Calculated properties

Calculations on H-capped Si0.5Ge0.5(100)-(2×1) (one H per dimer atom) after uptake of 3.3 HCl per nm² (in-plane supercell area: 1.23 nm2) with r²SCAN+rVV10 (remark: a rebuilt layer, which a real surface needn't reach; one random arrangement of the alloy) yield a number of broken back bonds in the cell of 5.
Calculations on a C–vacancy defect pair (C_Si–v_N) in β-Si3N4 (space group P6_3/m, hexagonal) (N site surrounded by 3 Si atoms averaging 1.74 Å away, m_tot(q = -2) = 1 μB, m_tot(q = -3) = 0 μB, q = -3 not in its ground-state configuration) with DD-r²SCAN (remark: the same atoms are lower as another defect) yield a mass-weighted displacement ΔQ between the charge states (-2/-3) of 1.36 amu^½ Å and a largest displacement of an atom between the charge states (-2/-3) of 0.19 Å.
With r²SCAN on r²SCAN+rVV10 geometries, we obtain for the reaction Si-O + NH3 → Si-NH2 + H-O of one molecule with one Si-O bond in ZrSiO4 (amorphous) (at one 1.64 Å bond between the attacked Si (bonded to 4 O) and the leaving O (bonded to 1 Si and 2 Zr, at 100° and 137° to the bond), selected for its low transition state) (remark: barely checked against measurements; a learned potential made the glass; other bonds change too; probably about 0.2 eV too low, to judge by coupled cluster on molecules; the search is unsure in glasses with a metal; includes the molecule's move from another atom, where it may react more easily) an activation barrier (from the molecule's lowest state beside the bond) of 1.20 eV.
With r2SCAN meta-GGA, we obtain for the recoil ejection of CuBr from the surface of initially clean Cu(111) with 6.1 Br atoms added per nm² (kick along the outward normal to the group CuBr as a whole with ligands that it shared with its neighbours, which has 9 Cu-Cu and 2 Br-Cu bonds to the surface and whose Cu lies 2.03 Å below the highest atom, 0.66 nm² cell at 0 K) a mean length of its Cu-Cu bonds to the surface (before the kick) of 2.51 Å, a mean length of its Br-Cu bonds to the surface (before the kick) of 2.50 Å, a Cu-Br bond length within the group (before the kick) of 2.50 Å, a total Bader charge of the group (before the kick) of -0.29 e, a Bader charge of the kicked Cu (before the kick) of 0.12 e and a mean Bader charge of the Cu bonded to it (before the kick) of 0.09 e.
With HISS, we obtain for a Ba–vacancy defect pair (Ba_Hf–v_O) in monoclinic HfO2 (O site with Hf coordination number 3 and average bond distance 2.08 Å, supercell moment 1 μB for charge -1, 0 μB for charge -2) a mass-weighted displacement ΔQ between the charge states (-1/-2) of 3.07 amu^½ Å and a largest displacement of an atom between the charge states (-1/-2) of 0.16 Å.
Calculations on OH-terminated amorphous Ta2O5 (restructured, HCl uptake of 4.7 molecules nm⁻²) (in-plane supercell area: 1.27 nm2) with r²SCAN+rVV10 (remark: a rebuilt layer, which a real surface needn't reach; from a provisional projection; one patch of a glass that a learned potential made; the starting surface has a lower form) yield a mean ICOHP of the intact back bonds to O before the modification (surface Ta bonded to 1 Cl of the added atoms) of -6.35 eV and a mean ICOHP of the intact back bonds to O after the modification (surface Ta bonded to 1 Cl of the added atoms) of -6.11 eV.
Calculations on the band of the O-H stretch of weakly hydrogen-bonded OH bonded to Ru and Si (one mode per cell) at the reacting site after the step Ru(chd)(CO)3 → Ru(chd)(CO)2* + CO (chd = 1,3-cyclohexadiene) on α-cristobalite SiO2(101) with 4.9 single silanols per nm² (1.6 nm² cell) with DFT (PBEsol) (remark: the product may have lower forms) yield a mean length of the stretching bonds of 0.989 Å.
Calculations on a Se substitutional on O in monoclinic ZrO2 (space group P2_1/c, monoclinic) (charge -1, spin 1/2, on the O site with 3 Zr at a mean 2.09 Å, about C1 symmetry, nucleus: Zr with 7 O at 2.06 to 2.31 Å, 5.59 Å from the atom with the most spin) with DD-PBE0 on HSE06 geometries (remark: hardly checked against measurements for such a metal; much of the isotropic part may be the PAW potential's error; the isotropic part is numerically unsure by about 3 MHz; the orbital term is left out, and may be large; the isotropic part lacks core polarization) yield an isotropic ⁹¹Zr hyperfine coupling a of -4.88 MHz.
With r²SCAN ΔSCF on r²SCAN+rVV10 geometries, we obtain for an N atom (bonded to 2 C and Ti; one of 2 alike) of intact adsorbed Ti(NMe2)4 on adsorbate-free Al(111) (at a coverage of 0.91/nm²) (remark: not checked against measurements; partly dissociated, with a bond stretched by over 18%; the hole is probably overscreened in this small cell) a core-level N 1s binding-energy shift (relative to N bonded to 2 C and Ti in gaseous Ti(NMe2)4, after adding the adsorbate-free surface's work function) of -0.41 eV and a final-state (screening) part of the N 1s shift (relative to N bonded to 2 C and Ti in gaseous Ti(NMe2)4, after adding the adsorbate-free surface's work function) of -1.96 eV.
Calculations on amorphous indium gallium zinc oxide (In:Ga:Zn = 10:1:1 in atomic ratio) with interstitial hydrogen (E_F at CBM, ½H2 as reference state, 177-atom structure no. 4) with HISS (remark: a learned potential made the glass; the activation energy is too high, to judge by measurements) yield a lowest formation energy plus long-range migration barrier (charge +1) of 0.17 eV.
With rev-vdW-DF2, we obtain for N2H4 adsorbed on Ir(211) precovered with 1.6 (MeCp) per nm² (1.82 nm² cell) a shortest bond from adsorbate N to surface Ir of 2.15 Å, a longest N-H bond length within the adsorbate of 1.05 Å and a N-N bond length within the adsorbate of 1.47 Å.
With rev-vdW-DF2 on r²SCAN+rVV10 geometries, we obtain for one Ar atom in Y2O3 (amorphous) (at one cell's bottleneck, in a ring of 5 Y and 5 O atoms, centred 1.61 Å from the nearest atom of the undisturbed glass, closest contact Ar to O 2.66 Å) (remark: not checked against measurements; a learned potential made the glass; bonds of the glass change; one of the path's saddles is unconfirmed, so the barrier may be too low; a lower path may be missing) a barrier to permeation (highest point of the easiest path through the glass, relative to the free gas) of 3.69 eV and a barrier to diffusion (highest point of the easiest path through the glass, relative to the lowest site) of 2.35 eV.
Calculations on Al on Ga's site next to Cd on Ga's site in wurtzite GaN (space group P63mc) (charge 0, spin 1/2, about Cs symmetry, nucleus: Ga with 4 N at 1.92 to 1.96 Å, 5.16 Å from the atom with the most spin, mean of 2 alike) with DD-PBE0 on HSE06 geometries (remark: the isotropic part lacks core polarization) yield an isotropic ⁶⁹Ga hyperfine coupling a of -14.3 MHz and an axial ⁶⁹Ga hyperfine coupling b (A∥ = a + 2b) of 2.46 MHz.
With RPBE, we obtain for diffusion of Co along the Cu(111)–α-quartz SiO2(0001) coincidence boundary, SiO2 being O-terminated (4:1 coincidence cell, rotation angle 0°, SiO2 strained by 2.8% and 2.8%) (remark: the same calculation in r2SCAN missed its lab check; an idealized interface; may depend on the cell's width) an activation energy including any defect formation (along [-101]) of 1.18 eV, an activation energy in the easiest direction minus the bulk's of -0.66 eV and an activation energy in the easiest direction minus the bulk's, plus the segregation energy of -0.86 eV.
Calculations on a shorted FeCAP made of (111)-oriented Pca21 Hf0.5Zr0.5O2 and Re(0001) electrodes (hcp rhenium strained onto a cation-ordered film of 6 cation planes, sharp-interface monodomain model, polarization relative to the cubic CaF₂-type structure) with TASK on r²SCAN+rVV10 geometries (remark: not checked against measurements) yield an out-of-plane electric field in the film (negative if it opposes the polarization) of 1.0 MV/cm.
Calculations on the vapor-phase exchange reaction of Ga(C2H5)3 with SiH3N(CH3)2 yielding Ga(N(CH3)2)(C2H5)2 and SiH3CH2CH3 with PBE0-D3(BJ)//ωB97X-D3(BJ) (remark: not checked against measurements) yield an activation enthalpy at 298 K (from separated reactants, singlet path) of 44.1 kJ/mol.